r2SCAN gives an O atom (bonded to 1 In and 2 Zn; to 1 In and 3 Zn without the defect; 1.85 Å from the defect) at an O vacancy (charge +2; the missing O was bonded to 2 Ga and 1 Zn; nearest metals Ga at 1.8 Å, Zn at 1.9 Å, Ga at 2.7 Å, In at 3.1 Å and Zn at 3.1 Å) in In-Ga-Zn oxide (amorphous, 1:3:6 metal atomic ratio) (remark: not checked against measurements; a learned potential made the glass; without the cell's charged background, about 0.2 eV higher per unit of positive charge; with the core hole its sign may differ) an initial-state ΔBE(O 1s) vs. the O mean in the defect-free film of -0.74 eV and a change in the atom's initial-state O 1s binding energy on introducing the defect of -0.15 eV.